Simulation summary

| formula | space group | functional | reflectance at a wavelength of 450 nm [%] | reflectance at a wavelength of 550 nm [%] | reflectance at a wavelength of 633 nm [%] | reflectance at a wavelength of 650 nm [%] |
|---|---|---|---|---|---|---|
| Fe3Co | P4/mmm | r²SCAN | 53 | 52 | 53 | 54 |